PBEsol predicts that a (11-20)-oriented surface of CoRh in R-3m (5.2-Å-thick slab) has a surface energy of 2.66 J/m².

MACE-MPA-0+D3(BJ) (machine-learned potential) predicts that a (11-20)-oriented surface of ordered Cs0.5Rb0.5Cl0.5I0.5 in R3m (5.1-Å-thick slab) has a surface energy of 0.26 J/m².

r2SCAN+rVV10+SOC predicts that the (111) surface of fluorite-type SrCl2 in Fm-3m (4.0 Å film) has a surface energy of 0.30 J/m².

PET-OMat-S (machine-learned potential) predicts that a (010)-oriented surface of ordered Sn0.5Ge0.5S0.5Te0.5 in Cm (6.3-Å-thick slab) has a surface energy of 0.32 J/m².

PBE+D3(BJ) gives a (11-20)-oriented surface of ordered In0.4Al0.6As0.2Sb0.8 in R3m (6.7-Å-thick slab) (remark: doubtful: it includes the strain energy of another functional's geometry) a surface energy of 0.62 J/m².

LDA gives a (11-20)-oriented surface of IrPd in R-3m (9.5-Å-thick slab) (remark: doubtful: it includes the strain energy of another functional's geometry) a surface energy of 2.85 J/m².

Tersoff (force field) predicts that a (11-20)-oriented surface of silicon carbide (SiC) in R-3m (4.6-Å-thick slab) has a surface energy of 2.31 J/m². When SiC (hexagonal, P63mc) is measured, the mean surface energy is 3 J/m².

PET-OMat-S+D3(BJ) (machine-learned potential) gives a (10-10)-oriented surface of C2HfSi in P63mc (5.8-Å-thick slab) a surface energy of 1.75 J/m².